With GGA-PBE, we obtain for a V_Ga^{×} center in InGaAlN3 [P3m1] ((0001) biaxial strain ε = -1.5% (indexed on the ordered crystal's axes), 24 atoms per cell) a mean outward NN displacement Δr around the defect of 0.201 Å and a maximum host-atom displacement Δr_max of 0.203 Å. Calculations on FeCoAs2 [Pmn21] with MACE-MPA-0 (machine-learned potential) yield an E_f of -0.26 eV per atom. Calculations on a free-standing 2D crystal of chromium sulfur bromide [Pmmn] (1 monolayer) with LDA yield a maximum local spin moment of 3.213 Bohr magnetons. With GGA-PBE, we obtain for a neutral Mo-on-Te antisite (site 3 of 4) in WMo3Te8 [Pmm2] (24-atom cell, from the pure elements) (remark: doubtful: it includes the strain energy of another functional's geometry) a ΔEf of 4.03 eV. Calculations on a Ga_Mg center in MgCu3S2Se2 [P3m1] (1 in every 4 substituted) with PET-OMat-S (machine-learned potential) yield a substitution energy of 0.44 eV. With SevenNet-0 (machine-learned potential), we obtain for the CoNiAs2 (0 0 1) surface [Pnnm] (12.7-Å-thick slab) a surface formation energy of 0.94 J/m2. Calculations on BGaAlSb3 [P3m1] with GGA-PBEsol yield an average volume per atom of 25.2 Å³ per atom. Calculations on the CuPt-ordered In2AsSb (11-20) surface (4.5-Å-thick slab) with r²SCAN yield a VBM depth below vacuum of 5.19 eV.